Relaxed structures from a DFT study of a free-standing 0.7 nm thick (110) film of Nb (Im-3m); 3 atomic layers, with 6.4 N atoms/nm² adsorbed in an ordered layer on the top face

They can include metastable forms, forms that only their symmetry keeps from distorting, and reference structures, such as a clean host or a free molecule. Many lattices were held, and may come from another functional.

A film (1 N and 6 Nb atoms), relaxed in PBEsol:
7
Lattice="1.9167 2.7106 0 -3.8334 2.7107 0 0 0 19.7" pbc="T T F"
Nb -0.73 2.56 7.705
Nb -3.595 2.553 7.78
Nb -1.677 1.196 9.827
Nb -2.63 3.903 10.028
Nb -0.696 2.535 12.15
Nb -3.58 2.542 12.41
N -1.434 1.023 13.17

A film (1 N and 6 Nb atoms), relaxed in PBEsol:
7
Lattice="1.9167 2.7106 0 -3.8334 2.7107 0 0 0 19.7" pbc="T T F"
Nb -1.973 5.331 7.678
Nb -1.016 2.621 7.76
Nb -2.935 3.975 9.792
Nb -0.059 3.975 10.01
Nb -1.98 5.327 12.121
Nb -1.018 2.614 12.39
N 0.869 1.279 13.148

A film (1 N and 6 Nb atoms), relaxed in r2SCAN:
7
Lattice="1.9167 2.7107 0 -3.8334 2.7106 0 0 0 19.7" pbc="T T F"
Nb -0.014 0.017 7.523
Nb -0.984 2.736 7.594
Nb 0.935 1.379 9.686
Nb -1.945 1.382 9.899
Nb -0.034 0.031 12.069
Nb -0.986 2.738 12.332
N 0.816 1.464 13.099
